Calculated properties

Compound, Symmetry, Case, Method, Remark, Surface energy [J/m2]
Mg2SeTe, R-3m, "(11-20) surface, 6.0 Å film", MACE-MPA-0 (machine-learned potential), -, 0.5
zinc-blende BeO (110), -, film 5.4 angstroms in thickness, LDA, -, 1.8
ScAg4 (110), "I4/m, no. 87", film 13.8 angstroms in thickness, HSE03, doubtful: it includes the strain energy of another functional's geometry, 1.2
Cs2PtHgBr6 (100), "I4/mmm, no. 139", film 7.8 angstroms in thickness, PBEsol, -, 0.1
AuGaS2 (010), "Cc, no. 9", film 12.6 angstroms in thickness, HSE06, -, 0.3
Ca5AuZn4 (110), "P4/mmm, no. 123", film 10.2 angstroms in thickness, PET-MAD-S 1.6 (machine-learned potential), -, 0.7
BaAlSnH, P3m1, "(11-20) surface, 11.4 Å film", r2SCAN+rVV10, doubtful: it includes the strain energy of another functional's geometry, 0.9
Sn2SbSe4 (100), "Fdd2, no. 43", film 6.9 angstroms in thickness, PBEsol, -, 0.3
Sc3IrGa2Al3, P-62m, "(10-10) surface, 11.5 Å film", PBEsol, -, 1.8
BaY2S3 (10-10), "P-3m1, no. 164", film 6.9 angstroms in thickness, PBEsol, -, 1.4
YNiAl3 (010), "Pnma, no. 62", film 6.0 angstroms in thickness, r²SCAN, -, 1.6
Zr4NbPd3 (110), "P4/mmm, no. 123", film 7.2 angstroms in thickness, r²SCAN, -, 1.7